{"formula": "ordered AlSb0.5As0.5", "sg": "No. 115", "case": "Cd_Al center, atomically ordered alloy", "xc": "hybrid DFT (HSE06)", "nearest-neighbour Cd–As distance, charge state 0 [Å]": 2.60, "off-centre displacement of the Cd atom at charge 0 [Å]": 0.13, "nearest-neighbour Cd–As distance, charge state -1 [Å]": 2.63, "off-centre displacement of the Cd atom at charge -1 [Å]": 0.05}